monoclinic RbMoF₄ in No. 14 by DFT-r2SCAN => E_form -2.79 eV atom⁻¹
tetragonal TiS in No. 109 by DFT-r2SCAN => net magnetic moment μ 0.00 Bohr magnetons per atom
trigonal AgScSe₂(112̄0) surface in No. 156 by DFT-r2SCAN => surface energy per unit area 0.51 J/m²
cubic Li₄Cu₈GeSi₃ in No. 221 by DFT-r2SCAN => width of the transparency window above the lowest plasmon 0.00 eV, spectral bandwidth of optical hyperbolicity 0.00 eV, C* (CIE L*C*h) 46, L* 57, CIELAB red–green component 41, yellowness (b*) -21
rhombohedral TlHoSe₂ in No. 166 by a thermal average over PBEsol's bands (fitted to HSE06's) => electron conductivity effective mass (HSE06) 0.846 mₑ
cubic Ru₂GaGe in No. 225 by r2SCAN+rVV10, with independent particles => optical constant k of the film at 193 nm 1.72, Re(ñ) of the film at 193 nm 2.77, thickness giving an optical density (OD) of 3 at a wavelength of 193 nm 59 nm
orthorhombic Pb₂Ru₂O₇ in No. 46 by DFT-r2SCAN => density 8.48 g/cm^3, decomposition energy ΔEd (compound minus competing phases) 19 meV per atom, atomization energy per atom 4.66 eV atom⁻¹
trigonal Zr₃TiTa₁₆N₂₄(101̄3) surface in No. 149 by DFT-r2SCAN => surface energy per unit area 2.45 J/m²
orthorhombic TlAgZn₂As₂S₆ in No. 23, temperature: 300 by DFT-r2SCAN => c-axis lattice thermal conductivity at 300 K from the Boltzmann transport equation with r2SCAN 0.54 W/m·K
orthorhombic Lu₂Sn₂O₇ in No. 74 by G0W0 from r2SCAN (with r2SCAN's spin-orbit coupling added) => calculated G0W0+SOC direct band gap 4.48 eV, calculated minimum direct gap minus fundamental gap from G0W0 with spin-orbit coupling 0.06 eV
hexagonal HoCuO₃ in No. 185 by r2SCAN+U (remark: 4f moments left out) => net magnetic moment μ 0.00 Bohr magnetons per atom
monoclinic Mg₂HgZnSb₄ in No. 4 by DFT-r2SCAN => B0 44 GPa
rhombohedral NiSiO₃ in No. 148 by r2SCAN+U, with HSE06's ε∞ => static dielectric constant κ 9.7
trigonal Li₁₅Mg₉Pd₁₁AgSn₁₂ in No. 156 by r2SCAN+rVV10, for the best-conducting or the mean polarisation => lowest plasmon excitation energy (polarization-averaged or polarized along the best-conducting direction) 2.16 eV
monoclinic HgCd₂ZnSb₄ in No. 4, temperature: 300 by derived from AMSET without the carriers' screening of phonons (r2SCAN's bands fitted to HSE06's, with spin-orbit coupling), and from the phonons' Boltzmann equation (r2SCAN) => ZT_max (p-type, T = 600 K, κph scaled from 300 K) 1.64
trigonal W₂SiS₆ in No. 164, temperature: 300, mass of: W, mass: 96.0 by Boltzmann equation in r2SCAN+rVV10, with W's mass set to 96 => orientation-averaged phonon thermal conductivity at 300 K from the Boltzmann transport equation using r²SCAN and a modified mass for one element 63.00 W/m·K, largest principal value of the r2SCAN BTE lattice thermal conductivity tensor at 300 K with the mass of one element artificially altered 93.81 W/m·K, lowest directional κL at 300 K (r2SCAN, phonon BTE, mass of one element altered) 1.40 W/m·K, lattice thermal conductivity anisotropy κ_max/κ_min at 300 K with one element's mass changed (BTE, r2SCAN) 67.16, κ_lat (avg., isotopically pure, 300 K, r2SCAN-BTE, mass of one element modified) 65.56 W/m·K, mean relative phonon linewidth at 300 K (BTE, r2SCAN, one element's mass changed) 0.40 %